* Cs2ScO6Cl (#225): SCAN+rVV10 E_form -0.87 eV atom⁻¹
* ScZrTi2P2 (#107): r²SCAN-L E_form -1.17 eV atom⁻¹
* Li2ThGeSe3S (Pm): hybrid DFT (HSE06) E_form -1.31 eV atom⁻¹
* In2Ga2AlN5 (#160): hybrid DFT (HSE06) E_form -0.39 eV atom⁻¹
* Pb5SSeTe3 (#160): DFT (PBEsol) E_form -0.21 eV atom⁻¹
* Mg3AuN (Pm-3m): hybrid DFT (HSE06) E_form -0.55 eV atom⁻¹
* Ru4Al3Ge (#229): DFT (LDA) E_form -0.58 eV atom⁻¹
* CsSrBiBr6 (P312): r²SCAN+D4 (remark: doubtful: it includes the strain energy of another functional's geometry) E_form -1.81 eV atom⁻¹
* MgCd2Zn2S5 (#44): MACE-MPA-0+D3(BJ) (machine-learned potential) E_form -0.91 eV atom⁻¹
* LaNaOSe (#129): r²SCAN+D3(BJ) E_form -2.59 eV atom⁻¹
* In2GaAl3Sb6 (#156): DFT (PBEsol) E_form -0.08 eV atom⁻¹
* BaSr2Y (#123): DFT (PBEsol) E_form 0.15 eV atom⁻¹